Simulation summary

With DFT-PBE, we obtain for Hf2TaNbC4 (space group C2/m) (-1.5% biaxial strain in the (001) plane, other dimensions held) an avg. NN distance rNN of 2.234 Å, a minimum first-shell distance around Ta of 2.218 Å and a maximum first-shell bond length around tantalum of 2.245 Å.

Measurements on InI3 (P21/c) find a density of 4.69 g/cm³ (monoclinic, 298 K). With rev-vdW-DF2, we obtain for yellow InI3 a cell parameter a of 9.878 Å, a lattice constant b of 6.060 Å, a lattice parameter c of 12.19 Å, a crystallographic density Dx of 4.731 g/cm³, an avg. NN distance rNN of 2.743 Å and an angle between the a and c axes of the conventional cell of 107.5 °.

With MACE-MPA-0 (machine-learned potential), we obtain for manganese cobalt titanium oxide (MnCoTi2O6) (space group R3) (remark: not the ground state; without LO-TO splitting) a top zone-centre optical mode of 747 cm-1.

With DFT-PBEsol, we obtain for tungsten niobium vanadium oxide (WNb2VO8) (space group Pm) a cell parameter a of 4.817 Å, a lattice constant b of 2.853 Å, a lattice parameter c of 9.638 Å, a crystallographic density Dx of 6.877 g/cm³, an avg. NN distance rNN of 1.969 Å and an angle between the a and c axes of the conventional cell of 90.73 °.

With DFT-HSE06, we obtain for ordered Sc0.25Ga0.25Al0.5N (space group Pm) (biaxially strained by +0.8% in the (001) plane) a computed direct band gap of 4.453 eV.

With Stillinger-Weber (force field), we obtain for Cd2Zn6S5Se3 (space group P3m1) (+0.5% biaxial strain in the (11-20) plane) a ΔE vs. the undeformed cell of 0.460 meV per atom and a half-trace of the in-plane stress tensor (compression negative) of 0.662 GPa.

With DFT-PBE, we obtain for potassium lanthanum titanium oxide (KLaTi2O6) (space group Pmm2) (under uniaxial strain of +1.2% in the [001] direction) a cell parameter a of 3.919 Å, a lattice constant b of 7.836 Å, a lattice parameter c of 4.049 Å, a crystallographic density Dx of 4.937 g/cm³, an avg. NN distance rNN of 2.059 Å and a minimum first-shell distance around Ti of 1.845 Å.

Calculations on Ba2SnO4 (space group Pnma) with DFT-PBE (remark: doubtful: it includes the strain energy of another functional's geometry) yield a heat of formation of -2.21 eV atom⁻¹.

Calculations on Mg2Cd2Zn3O7 (space group R3m) (+1.2% biaxial strain in the (0001) plane) with DFT-PBE yield a cell parameter a of 3.389 Å, a lattice parameter c of 58.16 Å, a crystallographic density Dx of 5.009 g/cm³, an avg. NN distance rNN of 2.022 Å, a minimum first-shell distance around Zn of 1.974 Å and a maximum first-shell bond length around zinc of 2.056 Å.

With MACE-MPA-0 (machine-learned potential), we obtain for intermetallic MnPd5Ni6 (space group P4/mmm) (remark: without LO-TO splitting) a top zone-centre optical mode of 234 cm-1.

Calculations on titanium iridium oxide (TiIrO4) (space group P2_1/c) with DFT-PBEsol yield a minimum first-shell distance around O of 1.936 Å and a maximum first-shell bond length around oxygen of 2.015 Å.

Calculations on intermetallic Fe3CoPdNi7 (space group Pmm2) (biaxially strained by +0.75% in the (001) plane) with PET-OMat-S (machine-learned potential) yield a ΔE vs. the undeformed cell of 0.779 meV per atom and a half-trace of the in-plane stress tensor (compression negative) of 1.436 GPa.